Calculated properties

formula, case, method, remark, "Ir 4f7/2 core-level binding energy (CLBE, Fermi-level reference, aligned to one measured peak) [eV]", Ir 4f7/2 CLS relative to the substrate component [eV]
clean Ir(111), "surface Ir atom (bonded to 9 Ir, and to 2 C of the adsorbate; 0.3 Å above the adsorbate-free surface's top heavy atom; one of 2 alike) beside the adsorbed product of the step C5H5* → C5H4* + H* (earlier: Cp is adsorbed alone), coverage 0.98 per nm²", RPBE ΔSCF on r2SCAN+rVV10 geometries, "its lab check passed, but had no case like this; the product may have lower forms", 60.44, -0.37